Simulation summary

[r²SCAN+rVV10] clean GaAs(110), etch step *GaCl + Cl2(g) → *GaCl-Cl + Cl (on 1 As), where Cl is shared with Ga (Cl2 splitting its Cl-Cl bond; once the site has reacted with 1 Cl2), 1.35 nm² slab model (remark: not checked against measurements): adsorption energy before reaction (negative if bound) = -0.64 eV, reaction energy (from the separated reactants to the product) = -2.28 eV
[HSE06-D3(BJ)//r²SCAN+rVV10] a-SiO2 surface, F surface density 4.1 nm⁻², ligand transfer F* + CCl4 → Cl* + CFCl3, which hands Cl to a top Si atom (originally bonded to 3 O and 1 F), A = 1.45 nm² per surface cell (remark: not checked against measurements; one patch of a glass that a learned potential made; the surface is metastable, as it has a lower form): adsorption energy before reaction (negative if bound) = -0.56 eV, reaction energy (from the separated reactants to the separated products) = 0.28 eV, reaction energy (from the separated reactants to the adsorbed products, before desorption) = 0.11 eV, desorption energy of the gaseous product = 0.18 eV
[RPBE//r²SCAN+rVV10] clean Si(001)-2×1 with rebonded SB steps, reaction SnH4(g) → SnH3* + H* (dissociative adsorption) at the two atoms of the upper terrace's last dimer (bare Si and bare Si), 4.73 nm² cell (remark: not checked against measurements; a structure isn't fully relaxed; the steps were kept buckled, though a level form with spins is lower in some methods; the surface has already gained unpaired spins): adsorption energy before reaction (negative if bound) = -0.06 eV
[rev-vdW-DF2//r²SCAN+rVV10] Si0.5Ge0.5(100)-(2×1), with one Cl on each dimer atom, etch step (*Si)2(*SiCl)GeCl + Cl(g) → (*Si)(*SiCl)GeCl2 + *Si• (Cl• breaking the Ge-Si back bond, from the Ge side), at a site where one Ge atom starts bonded to Cl at 2.16, Si at 2.40, Si at 2.41, Si at 2.46 Å, 1.22 nm² cell (remark: not checked against measurements; one random arrangement of the alloy; without the halogen atom's spin-orbit coupling): adsorption energy before reaction (negative if bound) = -0.43 eV
[RPBE//r²SCAN+rVV10] F/NH-terminated β-Si3N4(0001) (6.0 F/nm², 6.0 NH/nm²), etch step (*N)SiF3 + HF(g) → *NH + SiF4(g) (HF breaking the last Si-N back bond; once the site has reacted with 2 HF), 1.50 nm² slab model (remark: not checked against measurements): adsorption energy before reaction (negative if bound) = -0.05 eV, reaction energy (from the separated reactants to the separated products) = -1.35 eV, reaction energy (from the separated reactants to the adsorbed products, before desorption) = -1.13 eV, desorption energy of the gaseous product = -0.22 eV
[rev-vdW-DF2//r²SCAN+rVV10] Ge(111), with one F on each top Ge atom, etch step (*Ge)3GeF + H2O(g) → (*Ge)3Ge(OH) + HF(g) (H2O replacing F), 1.25 nm² cell (remark: not checked against measurements): adsorption energy before reaction (negative if bound) = -0.46 eV, reaction energy (from the separated reactants to the separated products) = 0.12 eV, reaction energy (from the separated reactants to the adsorbed products, before desorption) = -0.26 eV, desorption energy of the gaseous product = 0.38 eV
[r²SCAN+rVV10] hexagonal La2O3(0001) hydroxylated to 10.0 OH/nm², reaction OH* + H2O2 → OOH* + H2O (surface group's replacement), lateral cell area of 1.20 nm² (remark: not checked against measurements): adsorption energy before reaction (negative if bound) = -1.31 eV, reaction energy (from the separated reactants to the separated products, at the best site found) = -0.59 eV
[rev-vdW-DF2//r²SCAN+rVV10] OH-terminated α-Al2O3(0001) with a bridging-OH coverage of 15.3 per nm², reaction O-H* + VCl4 → O-VCl3* + HCl (first ligand exchange), lateral cell area of 1.37 nm² (remark: not checked against measurements; other bonds change too): adsorption energy before reaction (negative if bound) = -1.62 eV, reaction energy (from the separated reactants to the separated products) = -0.68 eV, reaction energy (from the separated reactants to the adsorbed products, before desorption) = -1.14 eV, desorption energy of the gaseous product = 0.46 eV
[RPBE//r²SCAN+rVV10] H-covered InN(0001)-2×2 with N adatoms, reaction Zn(C2H5)2(g) + H* → ZnC2H5* + C2H6(g) (exchange with a surface group; the molecule's C atom bonds to the surface group's H atom, and the rest of the molecule stays on the surface) at a surface N adatom, 1.30 nm² cell (remark: not checked against measurements): adsorption energy before reaction (negative if bound) = 0.46 eV, reaction energy (from the separated reactants to the separated products) = -0.72 eV, reaction energy (from the separated reactants to the adsorbed products, before desorption) = -0.51 eV, desorption energy of the gaseous product = -0.22 eV
[HSE06-D3(BJ)//r²SCAN+rVV10] hydroxylated rutile SnO2 (110) surface with terminal and bridging OH densities of 4.7 and 4.7 nm⁻² respectively, reaction OH* + H2O2 → OOH* + H2O (surface group's replacement), lateral cell area of 1.29 nm² (remark: not checked against measurements; sensitive to the slab's thickness): adsorption energy before reaction (negative if bound) = -0.61 eV, reaction energy (from the separated reactants to the separated products) = 0.20 eV, reaction energy (from the separated reactants to the separated products, at the best site found) = -0.19 eV, reaction energy (from the separated reactants to the adsorbed products, before desorption) = -0.49 eV, desorption energy of the gaseous product = 0.69 eV